{"compound": "O–Si bond scission of SiO* to O* + Si* over Mo(110)", "method": "optB88-vdW//rev-vdW-DF2", "remark": "the same calculation in rev-vdW-DF2 missed its lab check", "activation barrier from the adsorbed reactant [eV]": 0.09, "energy of the transition state relative to the gas-phase reactant [eV]": -3.16}